PrAg₂Ge₂ (praseodymium silver germanide) (#139)
functional: DFT (r2SCAN)
nearest-neighbour spacing d(Ge–Ge): 2.44 Å
NN Ag–Ge separation: 2.65 Å
NN Pr–Ge separation: 3.28 Å

Ca₁₀Ge₆F (#121)
functional: DFT (r2SCAN)
E_f: -1.04 eV atom⁻¹